Simulation summary

crystal; system; method; remark; energetically favoured charge state with E_F at the top of the Al0.25Ga0.75N valence band [e]; stable defect charge state at E_F = E_C of Al0.25Ga0.75N [e]
vacant N site near the boundary between Al2O3 and Al0.25Ga0.75N(0001); 4.0 Å deep in Al0.25Ga0.75N, interface 1, Ga-face (0001) Al0.25Ga0.75N/Al2O3; r2SCAN meta-GGA; "one site in one model; shallow levels aren't counted"; 3; 0.00
interstitial oxygen near the interfaces of SiO2 with the two polar faces of Al0.25Ga0.75N; 5.1 Å into the Al0.25Ga0.75N from interface 2, the N face, (000-1), of Al0.25Ga0.75N against SiO2, bonded to 2 Al + 2 Ga at charge +2, bonded to 3 Al at charge -2; TASK; "one site in one model; shallow levels aren't counted; includes a wider rearrangement of the stack; the defect moves or rebonds away from this site"; 2; -2
Si₂=N• dangling bond with added F near the polar-face Si3N4/Al0.25Ga0.75N interface; 4.6 Å inside the a-Si3N4 layer, measured from interface 2 with the N-face (000-1) of Al0.25Ga0.75N; HSE06 hybrid DFT; "one site in one model; shallow levels aren't counted; a lower structure may be missing; the passivant doesn't stay bonded at the defect; the defect moves or rebonds away from this site; a nearby site is lower; a lower state of another sort isn't counted; the carrier is trapped on other atoms nearby"; 1; -2